DFT results

At the rev-vdW-DF2 level, the band of the rock of CH3 bonded to Si (the 2nd highest in wavenumber of 3 such; one mode per cell) at the reacting site after the step O-H* + O-SiMe2(NMe2)* → (O)2SiMe2* + HNMe2 (earlier: SiMe2(NMe2)2 binds at O-H and loses NMe2 as HNMe2) on a-SiO2 (4.1 OH/nm²) (1.5 nm² surface cell) (remark: such values missed their lab check in r2SCAN+rVV10; one small patch, and a learned potential made the glass; the product may have lower forms) shows a band position (harmonic approximation) of 730 cm-1.